Calculated properties

Formula  Symmetry  Functional  Result
MgAu4Al  C2/m, #12  DFT-r2SCAN  average QTAIM atomic volume of Mg 5.5 Å^3; average QTAIM atomic volume of Au 22.5 Å^3; average QTAIM atomic volume of Al 6.2 Å^3
Tl2AgICl6  C2/m, #12  r2SCAN+rVV10  average QTAIM atomic volume of Tl 36.7 Å^3; average QTAIM atomic volume of Ag 17.7 Å^3; average QTAIM atomic volume of I 27.5 Å^3; average QTAIM atomic volume of Cl 31.3 Å^3
ScSbO4  I4_1md, #109  DFT-r2SCAN  average QTAIM atomic volume of Sc 8.3 Å^3; average QTAIM atomic volume of Sb 9.1 Å^3; average QTAIM atomic volume of O 13.4 Å^3
SrAg9Bi2  R-3m, #166  DFT-r2SCAN  average QTAIM atomic volume of Sr 19.7 Å^3; average QTAIM atomic volume of Ag 20.0 Å^3; average QTAIM atomic volume of Bi 28.7 Å^3
Cu2AuSi  Pnma, #62  DFT-r2SCAN  average QTAIM atomic volume of Cu 12.0 Å^3; average QTAIM atomic volume of Au 20.3 Å^3; average QTAIM atomic volume of Si 12.0 Å^3
ZnTeO4  P2/c  DFT-r2SCAN  average QTAIM atomic volume of Zn 8.7 Å^3; average QTAIM atomic volume of Te 8.8 Å^3; average QTAIM atomic volume of O 12.4 Å^3
TiPt  Pnma, #62  DFT-r2SCAN  average QTAIM atomic volume of Ti 9.7 Å^3; average QTAIM atomic volume of Pt 22.6 Å^3
InTiTe2  P-3m1, #164  r2SCAN+rVV10  average QTAIM atomic volume of In 28.6 Å^3; average QTAIM atomic volume of Ti 11.7 Å^3; average QTAIM atomic volume of Te 35.5 Å^3